In the lab, Sb2Se3 (Pnma) shows a formation enthalpy of -30.5 kcal/mol (298 K, high-temperature calorimetry). We ran PBE+D3 on Sb2Se3 (space group Pnma) (remark: doubtful: it includes the strain energy of another functional's geometry) and found that its energy of formation is -0.23 eV per atom.

When neutral sulfur on the copper site in Li<sub>5</sub>CuO<sub>2</sub>S (space group P4/mmm, no. 123) (36-atom cell) is calculated with AM05, the net spin moment of the cell is 1 μB and the largest spin moment on one atom is 0.503 μB.

We ran DFT (PBEsol) on Mg3Ni20B6 (space group Fm-3m) (remark: doubtful) and found that its density of states within about 0.4 eV of the Fermi level is 0.735 states/eV per atom.

We ran MACE-MPA-0 (machine-learned potential) on CdZnS<sub>2</sub>(11-20) (space group P3m1, no. 156) (7.9 Å film) and found that its surface energy is 0.28 J/m².

We ran hybrid DFT (HSE06) on SrCaTi<sub>2</sub>O<sub>6</sub> (space group Fm-3m, no. 225) and found that its calculated band gap is 3.37 eV.

When HfTi<sub>3</sub>O<sub>8</sub> (space group Amm2, no. 38) is calculated with DFT (PBEsol), the density is 5.692 g/cm³, the mean distance to the nearest neighbour is 1.882 Å, the lattice constant a is 3.722 Å, the lattice constant b is 6.248 Å and the mean distance from Ti to its 4 nearest neighbours is 1.899 Å.

As measured, AlN (P63mc) has an electron affinity of 1.9 eV. We ran PW91 on AlN(10-10) (10.8 Å film) and found that its electron affinity is 3.10 eV.

When the (100) surface of ZrTiO4 (space group I-4m2) (7.8 Å film) is calculated with DFT (r2SCAN), the ionization potential is 7.07 eV.

We ran LAK on SnSSe(110) (space group Imma, no. 74) (8.0 Å film) and found that its ionization potential is 6.09 eV.

We ran DFT (PBEsol) on HfZrO<sub>4</sub>(010) (space group P2<sub>1</sub>/m, no. 11) (5.4 Å film) (remark: doubtful: it includes the strain energy of another functional's geometry) and found that its surface energy is 1.69 J/m².

When Al<sub>5</sub>InGa<sub>2</sub>N<sub>8</sub> (space group Cm, no. 8) is calculated with DFT (PBEsol), the volume is 11.3 Å³ per atom.

We ran DFT (PBEsol) on HfPt2Se5Te (space group Cm) and found that its shortest distance between two atoms is 2.501 Å.

Experiment gives TiO2 (rutile, P42/mnm) an electron affinity of 4 eV (single crystal, vacuum-reduced n-type, derived using Au work function 4.9 eV, Au Schottky barrier height). We ran DFT (r2SCAN) on the (100) surface of rutile (TiO<sub>2</sub>) (4.6 Å film) and found that its electron affinity is 4.73 eV.

When Cd<sub>2</sub>SSe(010) (space group Pmc2<sub>1</sub>, no. 26) (14.6 Å film) is calculated with DFT (PBEsol), the mean distance to the nearest neighbour is 2.543 Å, the distance between the film's outermost nuclei is 12.67 Å and the shortest distance between two atoms is 2.511 Å.

We ran PET-OMAD-S+D3(BJ) (machine-learned potential) on ScIn<sub>2</sub>Y<sub>3</sub>Al<sub>6</sub>N<sub>12</sub> (space group P31m, no. 157) and found that its volume is 13.1 Å³ per atom.

When Si<sub>2</sub>GeSn (space group Cm, no. 8) is calculated with PET-OMat-S (machine-learned potential), the volume is 20.0 Å³ per atom.

When the (100) surface of orthorhombic MgSiN2 (space group Pna21) (10.6 Å film) is calculated with PET-OMat-S+D3(BJ) (machine-learned potential), the surface energy is 2.33 J/m².

We ran PBE+D3(BJ) on a 2D sheet of α-TeI (2 layers) (remark: doubtful) and found that its cleavage energy is 0.37 J/m².

As measured, TiSi2 (Fddd) has a band gap of 0 eV (face-centred orthorhombic, a metal, no gap). We ran r2SCAN+D3(BJ) on C54 TiSi<sub>2</sub> (space group Fddd, no. 70) and found that its calculated band gap is 0.00 eV.

Measurements on bulk SnTe (Fm-3m) find a band gap of 0.3 eV (0 K). We ran DFT (PBE) on rock-salt SnTe(001) (space group Fm-3m, no. 225) (9.4 Å film) and found that its calculated smallest direct gap is 0.217 eV.

When a bismuth substitutional on tin in SnSi<sub>5</sub> (space group P3m1, no. 156) (1 in 4) is calculated with DFT (r2SCAN), the substitution energy is 1.18 eV.

We ran HSEsol on a neutral S vacancy in a sheet of Sb2STe2 (35-atom cell) (remark: doubtful) and found that its ionization potential is 5.29 eV.

We ran DFT (PBEsol) on a 2D sheet of Pb<sub>4</sub>Se<sub>3</sub>S and found that its electron affinity is 3.19 eV.

When a 2D sheet of H<sub>2</sub>CdO<sub>2</sub> (space group P-3m1, no. 164) (1 layer) is calculated with PBE+D3(BJ) (remark: doubtful), the hole mass (harmonic mean over directions) is 1.344 m_e.

We ran rev-vdW-DF2 on the (110) surface of MgAg2Al (space group Fm-3m) (4.6 Å film) and found that its density of states within about 0.2 eV of the Fermi level is 0.292 states/eV per atom.

We ran PET-MAD-S 1.6 (machine-learned potential) on CaMg<sub>3</sub>F<sub>8</sub> (space group Pm-3m, no. 221) and found that its energy of formation is -3.80 eV per atom.

We ran DFT (PBE) on a germanium substitutional on arsenic in PtAs (space group P6<sub>3</sub>/mmc, no. 194) (12.5% Ge) and found that its density of states within about 0.4 eV of the Fermi level is 0.497 states/eV per atom.

We ran DFT (r2SCAN) on Ta2WMo2 (space group Fmmm) and found that its lattice constant a is 3.189 Å, its lattice constant b is 4.609 Å, its lattice constant c is 22.60 Å, its density is 14.75 g/cm³, its mean distance to the nearest neighbour is 2.729 Å and its shortest distance between two atoms is 2.701 Å.

When a phosphorus substitutional on arsenic in wurtzite AlAs (1 in 24) is calculated with DFT (LDA) (remark: doubtful: it includes the strain energy of another functional's geometry), the substitution energy is -0.23 eV.

When neutral iron on the cobalt site in FeCoSi<sub>4</sub> (space group R-3m, no. 166) (24-atom cell, from the pure elements) is calculated with DFT (r2SCAN) (remark: doubtful: it includes the strain energy of another functional's geometry), the defect formation energy is 1.05 eV.

When CoMnP<sub>2</sub> (space group Pmn2<sub>1</sub>, no. 31) is calculated with DFT (PBEsol), the lattice constant a is 3.010 Å, the lattice constant b is 5.112 Å, the lattice constant c is 5.736 Å, the density is 6.615 g/cm³, the mean distance to the nearest neighbour is 2.213 Å and the shortest distance between two atoms is 2.206 Å.

We ran hybrid DFT (HSE06) on Si<sub>5</sub>C<sub>3</sub>Ge<sub>2</sub>(100) (space group C2, no. 5) (15.3 Å film) (remark: doubtful: the cells may differ in a second way, such as a distortion that only some of them made, so their differences needn't come from the stated change) and found that its calculated band gap is 0.88 eV.